## Si5 Ta6 (space group Ibam)
DFT (r2SCAN) results
bulk resistivity at room temperature: 97.6 μΩ·cm